Computed values

A neutral O vacancy (site 3 of 7) in Al2GeSiO7 [Cc] (44-atom cell) was studied in DFT-HSE06, where its mean outward shift of the defect site's first shell of neighbours equals -0.067 Å and its largest shift of a host atom equals 0.215 Å. A neutral Zn-on-C antisite in Nb4ZnAlC2 [P-6m2] (32-atom cell) was studied in DFT-r2SCAN, where its mean outward shift of the defect site's first shell of neighbours equals 0.189 Å and its largest shift of a host atom equals 0.220 Å.